wurtzite AlN with Y on 25% of the cation sites, with the dopants confined to every second basal plane, stress-free, Al36Y12N48 cell, single domain; r²SCAN (remark: not checked against measurements); elastic constant C11 278 GPa; elastic constant C12 121 GPa; elastic constant C13 114 GPa; elastic constant C33 276 GPa; elastic constant C44 65 GPa
Cu2Al3 in P-3m1, No. 164, substitutional Cl (Cl_Cu) in the off-centre configuration; PBEsol + defect scattering theory (remark: not checked against measurements); Δρ0,avg/c in the dilute limit 26.5 μΩ cm per at.%